Within r2SCAN, In$_{3}$PtLa$_{3}$Ge$_{2}$ in P$\bar{6}$2m is found to have a nearest neighbours (Pt–In) of 2.88 Å, a nearest neighbours (In–Ge) of 2.96 Å and a nearest neighbours (La–Pt) of 3.09 Å.
Within r2SCAN, Al$_{3}$Ir$_{2}$La in Cmcm is found to have a nearest neighbours (Ir–Al) of 2.48 Å and a nearest neighbours (La–Al) of 3.18 Å.